Computed values

bare W(110), MoCl5 adsorbed on a full inhibitor layer of butylsilane (bound by SiH3(nBu) → SiC4H11* + ½ H2; 4.7 per nm²), 1.48 nm² cell, gas at 10 Pa
functional: transition-state theory on optB88-vdW//r2SCAN+rVV10
remark: not checked against measurements; the adsorbed precursor is ionized, so this holds only at about one per cell; with estimated vibrations
log10 of the equilibrium fractional coverage by the intact molecule at 400 °C, ignoring reactions: -3.7

non-crystalline HfO₂ with 6.7 surface OH groups per square nanometer, tetrakis(dimethylamido)hafnium adsorbed on a full inhibitor layer of benzoic acid (bound by PhCOOH + OH* → C7H5O2* + H2O; 5.0 per nm²), at a gas pressure of 10 Pa, in a 1.19 nm² simulation cell
functional: transition-state theory on HSE06-D3(BJ)//r2SCAN+rVV10
remark: not checked against measurements; one patch of a glass that a learned potential made; with estimated vibrations
log10 of the equilibrium fractional coverage by the intact molecule at 250 °C, ignoring reactions: -8.5

non-crystalline SiO₂ with 4.1 surface OH groups per square nanometer, HfCl4 adsorbed on a full inhibitor layer of (tert-butyl)(dimethylamino)dimethylsilane (bound by SiMe2(tBu)(NMe2) + H* → SiC6H15* + C2H7N; 2.1 per nm²), less one molecule per cell,, at a gas pressure of 10 Pa, in a 1.45 nm² simulation cell
functional: transition-state theory on r2SCAN+rVV10
remark: not checked against measurements; one patch of a glass that a learned potential made; the slab has a lower form; with estimated vibrations
log10 of the equilibrium fractional coverage by the intact molecule at 250 °C, ignoring reactions: -2.8

bare TiN(100) surface, tricarbonyl(cycloheptatriene)molybdenum adsorbed on a full inhibitor layer of acetylacetone (enol) (bound by Hacac → C5H7O2* + ½ H2; 3.4 per nm²), less one molecule per cell,, at a gas pressure of 10 Pa, in a 1.78 nm² simulation cell
functional: transition-state theory on rev-vdW-DF2//r2SCAN+rVV10
remark: not checked against measurements; with estimated vibrations
log10 of the equilibrium fractional coverage by the intact molecule at 250 °C, ignoring reactions: -13.5

amorphous WO3 with 4.1 OH per nm² (a model of tungsten's native oxide), MoCl5 adsorbed on a full inhibitor layer of acetic acid (bound by AcOH + OH* → C2H3O2* + H2O; 3.4 per nm²), 1.46 nm² cell, gas at 10 Pa
functional: transition-state theory on optB88-vdW//r2SCAN+rVV10
remark: not checked against measurements; one patch of a glass that a learned potential made; with estimated vibrations
log10 of the equilibrium fractional coverage by the intact molecule at 400 °C, ignoring reactions: -5.9

bare cubic TaN(100), distorted, tris(acetylacetonato)ruthenium adsorbed, 1.54 nm² cell, gas at 10 Pa
functional: transition-state theory on r2SCAN+rVV10
remark: not checked against measurements; a structure isn't fully relaxed; crowded by its periodic images; the adsorbed molecule has a nearly broken bond; the ideal slab's distortion is peculiar to this cell
log10 of the equilibrium fractional coverage by the intact molecule at 250 °C, ignoring reactions: 0.0

bare Cu(111), RuO4 adsorbed on a full inhibitor layer of 1-octanethiol (bound by OctSH → C8H17S* + ½ H2; 6.1 per nm²), less one molecule per cell,, 1.48 nm² cell, gas at 10 Pa
functional: transition-state theory on r2SCAN+rVV10
remark: not checked against measurements; with estimated vibrations
log10 of the equilibrium fractional coverage by the intact molecule at 250 °C, ignoring reactions: 0.0

clean Ru(0001) surface, bis(acetylacetonato)dicarbonylruthenium adsorbed on a full inhibitor layer of acetylacetone (enol) (bound by Hacac → C5H7O2* + ½ H2; 2.5 per nm²), at a gas pressure of 10 Pa, in a 1.57 nm² simulation cell
functional: transition-state theory on optB88-vdW//r2SCAN+rVV10
remark: not checked against measurements; the adsorbed precursor has a lower state, perhaps behind a barrier; the inhibitors move aside, over an unknown barrier; with estimated vibrations
log10 of the equilibrium fractional coverage by the intact molecule at 250 °C, ignoring reactions: -6.4

clean a-Al₂O₃ surface, tetrakis(tert-butoxo)hafnium adsorbed, at a gas pressure of 10 Pa, in a 1.11 nm² simulation cell
functional: transition-state theory on optB88-vdW//r2SCAN+rVV10
remark: not checked against measurements; crowded by its periodic images; one patch of a glass that a learned potential made
log10 of the equilibrium fractional coverage by the intact molecule at 250 °C, ignoring reactions: 0.0

amorphous TiO2 with 4.1 OH per nm², carrying the product of O-H* + Mo(MeCp)(CO)2(NO) → O-Mo(CO)2(NO)* + MeCpH, H2 adsorbed, at a gas pressure of 10 Pa, in a 1.46 nm² simulation cell
functional: transition-state theory on optB88-vdW//r2SCAN+rVV10
remark: not checked against measurements; one patch of a glass that a learned potential made; with estimated vibrations
log10 of the equilibrium fractional coverage by the intact molecule at 250 °C, ignoring reactions: -9.4

OH/H-terminated Si₀.₅Ge₀.₅(100) (Si-OH and Ge-H on every dimer, alternating from side to side along the row), tricarbonyl(trimethylenemethane)ruthenium adsorbed on a full inhibitor layer of (dimethylamino)trimethylsilane (bound by SiMe3(NMe2) + H* → SiC3H9* + C2H7N; 3.3 per nm²), less one molecule per cell,, at a gas pressure of 10 Pa, in a 1.22 nm² simulation cell
functional: transition-state theory on HSE06-D3(BJ)//r2SCAN+rVV10
remark: not checked against measurements; one random arrangement of the alloy; with estimated vibrations
log10 of the equilibrium fractional coverage by the intact molecule at 250 °C, ignoring reactions: -8.8

non-crystalline Si₃N₄ with 4.3 surface NH₂ and 4.3 surface NH per square nanometer, H2O adsorbed on a full inhibitor layer of 2,2,6,6-tetramethyl-3,5-heptanedione (enol) (bound by Hthd + NH2* → C11H19O2* + NH3; 1.7 per nm²), at a gas pressure of 10 Pa, in a 1.16 nm² simulation cell
functional: transition-state theory on r2SCAN+rVV10
remark: this method missed its lab check on layers' densities and losses; one patch of a glass that a learned potential made; the slab has a lower form
log10 of the equilibrium fractional coverage by the intact molecule at 250 °C, ignoring reactions: -8.6

Si(100)-(2×1), with one OH and one H on each dimer, and every OH on the same side of the row, tricarbonyl(2,3-dimethylbutadiene)ruthenium adsorbed, 1.18 nm² cell, gas at 10 Pa
functional: transition-state theory on HSE06-D3(BJ)//r2SCAN+rVV10
remark: not checked against measurements
log10 of the equilibrium fractional coverage by the intact molecule at 250 °C, ignoring reactions: -8.0

clean Mo(110) surface, MoCl5 adsorbed on a full inhibitor layer of hexanethiol (bound by HexSH → C6H13S* + ½ H2; 5.9 per nm²), at a gas pressure of 10 Pa, in a 1.54 nm² simulation cell
functional: transition-state theory on rev-vdW-DF2//r2SCAN+rVV10
remark: not checked against measurements; each molecule is taken to wait as the bound ion; the adsorbed precursor is ionized, so this holds only at about one per cell; with estimated vibrations
log10 of the equilibrium fractional coverage by the intact molecule at 400 °C, ignoring reactions: -5.3

bare Ir(111), HfCl4 adsorbed on a full inhibitor layer of butanethiol (bound by BuSH → C4H9S* + ½ H2; 5.7 per nm²), 1.59 nm² cell, gas at 10 Pa
functional: transition-state theory on optB88-vdW//r2SCAN+rVV10
remark: not checked against measurements; with estimated vibrations
log10 of the equilibrium fractional coverage by the intact molecule at 250 °C, ignoring reactions: -9.7

OH-covered wurtzite CoO(0001) (5.7 bridging OH/nm²) as a model for the native oxide on Co, tricarbonyl(trimethylenemethane)ruthenium adsorbed on a full inhibitor layer of ethanol (bound by EtOH + OH* → C2H5O* + H2O; 5.7 per nm²), less one molecule per cell,, at a gas pressure of 10 Pa, in a 1.40 nm² simulation cell
functional: transition-state theory on r2SCAN+rVV10
remark: not checked against measurements; with estimated vibrations
log10 of the equilibrium fractional coverage by the intact molecule at 250 °C, ignoring reactions: -10.4